trigonal SnHf2TiO8 in P3m1 | DFT-PBEsol (remark: doubtful: the cell and its end members may not have kept one structure) | ΔE_mix vs. P3m1 SnHf3O8 and P3m1 SnTi3O8 -0.709 meV per atom